According to r2SCAN meta-GGA, rhombohedral Zn2MgO3(01-12) surface in R3m has a surface formation energy of 1.59 J/m².